We ran HSE06+D3(BJ) on a 2D sheet of ScTeI in P3m1, No. 156 (layer count 2) and found that its computed band gap is 1.4 eV.
We ran HSE06 on a P substitutional on O (site 4 of 5) in RbLaW<sub>2</sub>O<sub>8</sub> in C2/m, No. 12 (site fraction 1/16) (remark: doubtful: differences from other cells or methods may come from unequal k-meshes, smearings or other settings) and found that its largest spin moment on one atom is 0.395 μB.